DFT results

Q: What does PBEsol give for Ti at the coincidence interface of Ir(111) with Ti(0001) (one solute atom per 1.02 nm², matched at 16:13 surface cells, rotated by 13.9°, Ti strained by 2.7% and 2.7%) (remark: not checked against measurements; an idealized interface, with no sites tried inside the Ti; the interface's composition is only metastable)?
A: The lowest segregation energy, referenced to a substitutional site in bulk Ir (negative values favour segregation) is 0.16 eV.

Task: estimate the ωB97X-D3(BJ) result for the activated complex of the bimolecular gas-phase abstraction in which HfI4 and GeH3 react to form HfI3 and GeH3I (doublet path).
Answer: bond-breaking Hf···I distance 2.89 Å, breaking-bond Hf-I MBO 0.54, forming Ge–I bond length 2.53 Å and forming-bond Ge-I Mayer BO 0.88